ωB97M-V/SMD//B3LYP-D4 run on fourth intermediate in the aqueous cleavage of the B-N bond of B(NH2)2-NHB(NH2)2 (a cluster model of boron nitride) by HF with H3O⁺, 3 further explicit waters, etchant at 1 mol/L, its parts already together, associative path; at this point: adduct finished: Wiberg index of the scissile B–N bond to the leaving group = 0.67, IAO net charge q(B) of the central atom = 0.88 e, charge of the departing N atom in the intrinsic atomic orbital basis = -0.71 e, Wiberg bond order (WBO) of the new boron–fluorine bond = 0.73
ωB97M-V/SMD//B3LYP-D4 run on first intermediate in the aqueous cleavage of the B-N bond of B(NH2)2-NHB(NH2)2 (a cluster model of boron nitride) by acid hydrolysis with H3O⁺, 3 further explicit waters, etchant at 1 mol/L, associative path; at this point: adduct finished: Wiberg index of the scissile B–N bond to the leaving group = 0.89, IAO net charge q(B) of the central atom = 0.77 e, charge of the departing N atom in the intrinsic atomic orbital basis = -0.85 e, Wiberg bond order (WBO) of the new boron–oxygen bond = 0.60